DFT results

TiNbMo2 [Fm-3m], (110) facet, 6.7 Å film / DFT (r2SCAN) / density of states within about 0.2 eV of the Fermi energy: 1.125 states/eV per atom